Computed values

formula & case & method & remark & result \\
\hline
otherwise clean Si0.5Ge0.5(001)-(2×1) coherently strained to Si (−2.0% strain) & reaction GeH2* → GeH* + H* (decomposition of an adsorbed fragment; the group's H moves to a surface Ge atom that is bonded to its site) bridging neighbouring atoms of two dimers in one row (Si and Si), 2.36 nm² surface cell & RPBE//r2SCAN+rVV10 & r2SCAN+rVV10 missed its lab check on barriers; a state with two lone dangling bonds may have a lower, spin-polarized form; one random arrangement of the alloy & activation barrier 0.85 eV \\
one K atom on a free-standing 1H-WS2 sheet with a WS3 vacancy complex cut from the top side, three S neighbours of the missing W being absent & relaxed adsorption geometry, approach from above & r2SCAN+rVV10 & - & Bader charge of K 0.88 e; Hirshfeld spin moment of K 0.01 μ_B; net spin moment 1 μ_B; shortest K–S interatomic distance 3.33 angstrom; shortest K–W interatomic distance 3.66 angstrom \\
amorphous In-Zn oxide (In:Zn = 1:1) & In atom (neighbours O at 2.11, 2.21, 2.22, 2.51 and 2.60 Å; nearest metal Zn at 3.08 Å; 1.88 Å from the defect) with the most spin in its sphere at an O vacancy (charge +1; the missing O was bonded to 4 In; nearest metals In at 1.9 Å, In at 2.2 Å, In at 2.7 Å, In at 2.7 Å and Zn at 3.1 Å) & r²SCAN & not checked against measurements; a learned potential made the glass; it may ionize in a larger cell; this method's Ga and In couplings were 30 to 70% too small in two measured radicals; the isotropic part lacks core polarization; this form is never the stable one in HSE06 & isotropic hyperfine constant A_iso of ¹¹⁵In 3485 MHz; ¹¹⁵In HFCC (smallest-magnitude principal component) 3432 MHz; ¹¹⁵In HFCC (intermediate-magnitude principal component) 3434 MHz; ¹¹⁵In A-tensor principal value (largest by absolute value) 3588 MHz \\
SrRuO3/t-BaTiO3 (P4mm)/SrRuO3 (001) junction with SrO-terminated electrodes at zero bias (short circuit) & 17 cation layers, TiO2-terminated, cubic perovskite SrRuO3 strained to match the film, abrupt interfaces, single domain & r2SCAN+rVV10 & this method missed its lab check; includes any change in the interface's bonding & switching-induced shift of the electron injection barrier (P away from minus toward the electrode) 0.71 eV; switching-induced shift of the electron injection barrier, extrapolated to a thick film (P away from minus toward the electrode) 1.21 eV; effective screening length λ_eff 0.156 angstrom \\